DFT results

Calculations on orthorhombic Zr3GeSi [Cmmm] with r2SCAN+rVV10 yield a magnetic moment of 0.00 μB per atom.